UPdSb (P63/mmc): calculated and measured properties

Band gap. Calculations give 0.00 eV with PBEsol, 0.00 eV with LDA, 0.00 eV with r2SCAN+rVV10, 0.00 eV with PBEsol+SOC, 0.00 eV with r2SCAN and 0.00 eV with HSE06. Experiment gives 0 eV (CaIn2 type, a metal, no gap).